DFT results

Formula & Space group & System & Method & Remark & Result \\
\hline
tetragonal SnTe$_3$ & P4/mmm & Bi replacing Sn, 1/8 substitution & HSE06 & doubtful: it includes the strain energy of another functional's geometry & substitution energy 0.31 eV \\
hexagonal Y$_3$Cu$_2$In$_3$(10$\bar{1}$0) surface & P$\bar{6}$2m & 19.4 Å thick film & HSE06 & - & D(E) averaged from about 0.2 eV below to about 0.2 eV above E$_F$ 0.607 states/eV per atom \\